First-principles data

compound & space group & theory & largest atomic magnetic moment [Bohr magnetons] & volume magnetization μ$_{0M}$ [T] & modulus of the electron spin polarization P(E$_F$) [%] & magnetic energy difference ΔE = E$_{other}$ − E$_{FM}$ (lowest-energy other order) [meV per magnetic atom] \\
\hline
MgFe$_6$P$_4$ & P$\bar{6}$m2, #187 & r2SCAN & 2.53 & 0.02 & 1 & -37.6 \\